Computed values

| Formula | Case | Method | Remark | Result |
|---|---|---|---|---|
| the gas-phase reaction P(NMe2)3 + H2O → P(NMe2)2(OH) + HNMe2 | - | transition-state theory on ωB97M-V//PBE0-D3(BJ) | not checked against measurements; the barrier from the reactants' complex may be much higher | log10 of the effective first-order rate constant in s⁻¹ for 100 Pa of coreactant at 200 °C -12.1; log10 of the effective first-order rate constant in s⁻¹ for 100 Pa of coreactant at 300 °C -9.6; log10 of the effective first-order rate constant in s⁻¹ for 100 Pa of coreactant at 400 °C -7.9 |
| Al(CH3)* on Al/Co-terminated CoAl(110) | slab area 0.91 × 10⁻¹⁴ cm² per cell | rev-vdW-DF2 | a forced packing, past saturation | work function at a coverage of 9.9 per nm² 4.12 eV |
| non-crystalline Si3N4 with 4.3 surface NH2 and 4.3 surface NH per square nanometer | reaction CH3O3S* + H2 → MeSO3H + H* at a full inhibitor layer of methanesulfonic acid (bound by MeSO3H + NH2* → CH3SO3* + NH3; 3.4 per nm²), 1.16 nm² of surface per supercell | r2SCAN+rVV10 | one patch of a glass that a learned potential made; the slab has a lower form | dTS(H–O) of the bond formed in the reaction 1.24 Å; dTS(H–Si) of the bond formed in the reaction 1.67 Å; H-H separation in the transition state, bond broken in the reaction 0.95 Å; dTS(O–Si) of the bond cleaved in the reaction 1.91 Å; lower bound on the imaginary frequency of the transition state 667 cm⁻¹; zero-point vibrational energy (ZPVE) correction to the transition-state energy vs separated reactants 0.14 eV |
| the aqueous cleavage of the Si-N bond of Si(NHSiH3)(OSiH3)(OH)-NHSiH3 (a cluster model of silicon oxynitride) by F⁻ | 3 further explicit waters, etchant at 1 mol/L, an alternative to the lowest path found, associative path | LC-ωPBE-D3(BJ)/SMD//B3LYP-D4 | this method missed its lab check; ωB97M-V's Si-N barriers are far below those from measured etch rates | effective activation Gibbs energy at 25 °C (maximum rise above the lowest preceding minimum, reactants included) 76.8 kJ/mol |